First-principles data

Crystal; Case; Method; Remark; Result
reaction MoO2(acac)2* → MoO(acac)2* + O* on Mo(110) precovered with 9.1 CO per nm²; 1.75 nm² cell, acac: acetylacetonate; harmonic transition-state theory on RPBE//rev-vdW-DF2; "the barrier may be too high, as the path starts above the reactants' lowest state; may be too fast, as any rise to the separated fragments isn't counted; the reactant is unbound in this method, so this means little"; "log10 of the forward rate constant in s⁻¹ (200 °C) -1.2; log10 of the forward rate constant in s⁻¹ (300 °C) 1.1; log10 of the forward rate constant in s⁻¹ (400 °C) 2.7"
SiH₂I₂* → SiH₂I* + I* over Ni-terminated δ-Ni₂Si(100) (axes b < a < c) in the presence of 5.7 Cl per nm²; simulation cell of 1.05 nm² in the surface plane; harmonic transition-state theory on RPBE//rev-vdW-DF2; "an adsorbed state may be short-lived; it may split as it lands"; "log10 of the forward rate constant in s⁻¹ (200 °C) 7.6; log10 of the forward rate constant in s⁻¹ (300 °C) 8.4; log10 of the forward rate constant in s⁻¹ (400 °C) 9.0"
reaction Al(EtCp)I* → AlI* + (EtCp)* on Al-terminated Ni2Al3(10-11); -; harmonic transition-state theory on r2SCAN+rVV10//rev-vdW-DF2; "the same calculation in rev-vdW-DF2 missed its lab check on barriers; no saddle, as the path falls straight to the products"; "log10 of the forward rate constant in s⁻¹ (200 °C) 10.8; log10 of the forward rate constant in s⁻¹ (300 °C) 11.2; log10 of the forward rate constant in s⁻¹ (400 °C) 11.4; log10 of the backward rate constant in s⁻¹ (300 °C, per site at unit coverages) 6.8"
*CH₃CH₂CH₃ → *CH₃CH₂CH₂ + *H over Rh(100); -; harmonic transition-state theory on RPBE//rev-vdW-DF2; the reactant is unbound in this method, so this means little; "log10 of the forward rate constant in s⁻¹ (200 °C) 5.9; log10 of the forward rate constant in s⁻¹ (300 °C) 6.9; log10 of the forward rate constant in s⁻¹ (400 °C) 7.7"
the reaction TiF4* → TiF3* + F* on Si-terminated C54-TiSi2(111) precovered with 3.7 N(CH3)2 per nm²; 1.36 nm² cell; harmonic transition-state theory on r2SCAN+rVV10//rev-vdW-DF2; "the same calculation in rev-vdW-DF2 missed its lab check on clean surfaces' barriers; the saddle has no imaginary mode on a rigid slab; the surface itself rearranges; the layer rearranges into a higher form than its reference, and a lower one may exist; may be too fast, as any rise to the separated fragments isn't counted"; "log10 of the forward rate constant in s⁻¹ (200 °C) 7.9; log10 of the forward rate constant in s⁻¹ (300 °C) 8.3; log10 of the forward rate constant in s⁻¹ (400 °C) 8.6; log10 of the reaction probability per collision from the gas (300 °C, if the layer doesn't block it) -3.0"
the reaction COOH* → CO2* + H* on Al/Ru-terminated RuAl(110); -; harmonic transition-state theory on optB88-vdW//rev-vdW-DF2; the same calculation in rev-vdW-DF2 missed its lab check on barriers; "log10 of the forward rate constant in s⁻¹ (200 °C) 4.7; log10 of the forward rate constant in s⁻¹ (300 °C) 6.2; log10 of the forward rate constant in s⁻¹ (400 °C) 7.3; log10 of the backward rate constant in s⁻¹ (300 °C, per site at unit coverages) 2.2"
HCl* → Cl* + H* step on Si-terminated NiSi₂(111) carrying a preadsorbed chlorine density of 5.2 per nm²; simulation cell of 1.15 nm² in the surface plane; harmonic transition-state theory on rev-vdW-DF2; this method missed its lab check on clean surfaces' barriers; "log10 of the forward rate constant in s⁻¹ (200 °C) 9.1; log10 of the forward rate constant in s⁻¹ (300 °C) 9.7; log10 of the forward rate constant in s⁻¹ (400 °C) 10.1; log10 of the backward rate constant in s⁻¹ (300 °C, per site at unit coverages) 2.7"
the reaction SiH3CH3* → SiH2CH3* + H* on Ni/Si-terminated NiSi(111) precovered with 1.9 (Cp) per nm²; 1.54 nm² cell; harmonic transition-state theory on RPBE//rev-vdW-DF2; an adsorbed state may be short-lived; "log10 of the forward rate constant in s⁻¹ (200 °C) 8.1; log10 of the forward rate constant in s⁻¹ (300 °C) 8.5; log10 of the forward rate constant in s⁻¹ (400 °C) 8.8"
AlI₃(a) → AlI₂(a) + I(a) on the Al-terminated (100) face of NiAl; -; harmonic transition-state theory on optB88-vdW//rev-vdW-DF2; "the same calculation in rev-vdW-DF2 missed its lab check on barriers; it probably has a faster way to split"; "log10 of the forward rate constant in s⁻¹ (200 °C) 10.5; log10 of the forward rate constant in s⁻¹ (300 °C) 10.7; log10 of the forward rate constant in s⁻¹ (400 °C) 10.9; log10 of the reaction probability per collision from the gas (300 °C) 0.0"
the reaction CH3CHNHCH3* → CH3CNHCH3* + H* on Co/Si-terminated CoSi2(110); -; harmonic transition-state theory on r2SCAN+rVV10//rev-vdW-DF2; the same calculation in rev-vdW-DF2 missed its lab check on barriers; "log10 of the forward rate constant in s⁻¹ (200 °C) 2.7; log10 of the forward rate constant in s⁻¹ (300 °C) 4.4; log10 of the forward rate constant in s⁻¹ (400 °C) 5.7; log10 of the backward rate constant in s⁻¹ (300 °C, per site at unit coverages) 7.7"
loss of one H atom from adsorbed CH₃OH to the Ru(101̄5) surface, leaving CH₂OH* and H*, at a C₂H₅ precoverage of 5.9 per nm²; simulation cell of 1.35 nm² in the surface plane; harmonic transition-state theory on rev-vdW-DF2; "this method missed its lab check on clean surfaces' barriers; the layer has a lower arrangement that the search missed; the barrier may be too high, as the path starts above the reactants' lowest state; the layer rearranges into a higher form than its reference, and a lower one may exist; the search may have missed a lower arrangement of the layer"; "log10 of the forward rate constant in s⁻¹ (200 °C) 2.0; log10 of the forward rate constant in s⁻¹ (300 °C) 3.8; log10 of the forward rate constant in s⁻¹ (400 °C) 5.0; log10 of the reaction probability per collision from the gas (300 °C, if the layer doesn't block it) -8.8"
H transfer to the surface (SiH₃Cl* → SiH₂Cl* + H*) on the Si-terminated (112) slab of tetragonal WSi₂ with a preadsorbed O layer of 12.9 atoms nm⁻²; simulation cell of 1.24 nm² in the surface plane; harmonic transition-state theory on r2SCAN+rVV10//rev-vdW-DF2; "the same calculation in rev-vdW-DF2 missed its lab check on clean surfaces' barriers; the surface itself rearranges; it may split as it lands; may include a further rebuilding of the surface"; "log10 of the forward rate constant in s⁻¹ (200 °C) 0.1; log10 of the forward rate constant in s⁻¹ (300 °C) 2.2; log10 of the forward rate constant in s⁻¹ (400 °C) 3.7"
Hf(NH₃)Br₄* → HfBr₄* + NH₃* on Hf/N-terminated HfN(100); -; harmonic transition-state theory on r2SCAN+rVV10//rev-vdW-DF2; "the same calculation in rev-vdW-DF2 missed its lab check on barriers; a stray imaginary mode, so a lower structure may lie near; no saddle was found on the path"; "log10 of the forward rate constant in s⁻¹ (200 °C) 4.5; log10 of the forward rate constant in s⁻¹ (300 °C) 6.7; log10 of the forward rate constant in s⁻¹ (400 °C) 8.3; log10 of the backward rate constant in s⁻¹ (300 °C, per site at unit coverages) 6.9"
surface reaction C₆H₆* → CHCHCHCHCHCH* over Ir(100); -; harmonic transition-state theory on optB88-vdW//rev-vdW-DF2; the same calculation in rev-vdW-DF2 missed its lab check on barriers; "log10 of the forward rate constant in s⁻¹ (200 °C) -3.5; log10 of the forward rate constant in s⁻¹ (300 °C) -0.6; log10 of the forward rate constant in s⁻¹ (400 °C) 1.4; log10 of the backward rate constant in s⁻¹ (300 °C) 1.9; log10 of the reaction probability per collision from the gas (300 °C) 0.0"
the reaction Al(hfac)I2* → Al(hfac)I* + I* on Al/Cu-terminated θ-CuAl2(101); hfac: hexafluoroacetylacetonate; harmonic transition-state theory on RPBE//rev-vdW-DF2; the reactant is unbound in this method, so this means little; "log10 of the forward rate constant in s⁻¹ (200 °C) 11.7; log10 of the forward rate constant in s⁻¹ (300 °C) 11.8; log10 of the forward rate constant in s⁻¹ (400 °C) 11.8"
the reaction NH2* + O* → NH* + OH* on Si-terminated Mo5Si3(110); -; harmonic transition-state theory on rev-vdW-DF2; this method missed its lab check on barriers; "log10 of the forward rate constant in s⁻¹ (200 °C, per site at unit coverages) -5.7; log10 of the forward rate constant in s⁻¹ (300 °C, per site at unit coverages) -2.4; log10 of the forward rate constant in s⁻¹ (400 °C, per site at unit coverages) -0.1; log10 of the backward rate constant in s⁻¹ (300 °C, per site at unit coverages) 1.7"
reaction ZrCp2Cl2* + AlCl2* → ZrCp2Cl* + AlCl3* on Al-terminated D023-ZrAl3(110); -; harmonic transition-state theory on rev-vdW-DF2; "this method missed its lab check on barriers; a lower minimum lies just before the saddle"; "log10 of the forward rate constant in s⁻¹ (200 °C, per site at unit coverages) 13.0; log10 of the forward rate constant in s⁻¹ (300 °C, per site at unit coverages) 13.1; log10 of the forward rate constant in s⁻¹ (400 °C, per site at unit coverages) 13.1"
SiH₃Cl* → SiH₂Cl* + H* on tetragonal MoSi₂(112), Si-terminated, 4.0 PF₃ nm⁻² precoverage; simulation cell of 1.24 nm² in the surface plane; harmonic transition-state theory on RPBE//rev-vdW-DF2; "an adsorbed state may be short-lived; the layer has a lower arrangement that the search missed; the search may have missed a lower arrangement of the layer; the reactant is unbound in this method, so this means little"; "log10 of the forward rate constant in s⁻¹ (200 °C) 4.4; log10 of the forward rate constant in s⁻¹ (300 °C) 5.6; log10 of the forward rate constant in s⁻¹ (400 °C) 6.5"
MoF₆(ads) → MoF₅(ads) + F(ads) on Mo₃Si(110) (Si termination, Cl precoverage 7.4 nm⁻²); simulation cell of 1.35 nm² in the surface plane; harmonic transition-state theory on r2SCAN+rVV10//rev-vdW-DF2; "the same calculation in rev-vdW-DF2 missed its lab check on clean surfaces' barriers; the layer rearranges into a higher form than its reference, and a lower one may exist; may be too fast, as any rise to the separated fragments isn't counted"; "log10 of the forward rate constant in s⁻¹ (200 °C) 10.8; log10 of the forward rate constant in s⁻¹ (300 °C) 11.1; log10 of the forward rate constant in s⁻¹ (400 °C) 11.3"
SiH₃CH₃* → CH₃* + SiH₃* on Si-terminated TaSi₂(101̄2) with 11.8 preadsorbed Si atoms/nm²; simulation cell of 1.53 nm² in the surface plane; harmonic transition-state theory on RPBE//rev-vdW-DF2; the reactant is unbound in this method, so this means little; "log10 of the forward rate constant in s⁻¹ (200 °C) -4.4; log10 of the forward rate constant in s⁻¹ (300 °C) -1.7; log10 of the forward rate constant in s⁻¹ (400 °C) 0.3"
bond scission in SiH₂CH₃* to give CH₃* and SiH₂* on ZrSi₂(021) with Si termination (axis convention c < a < b); -; harmonic transition-state theory on r2SCAN+rVV10//rev-vdW-DF2; "the same calculation in rev-vdW-DF2 missed its lab check on barriers; the barrier may be too low, as DFT didn't follow the whole path; a much lower path may exist"; "log10 of the forward rate constant in s⁻¹ (200 °C) -6.8; log10 of the forward rate constant in s⁻¹ (300 °C) -3.6; log10 of the forward rate constant in s⁻¹ (400 °C) -1.3; log10 of the backward rate constant in s⁻¹ (300 °C, per site at unit coverages) -6.2"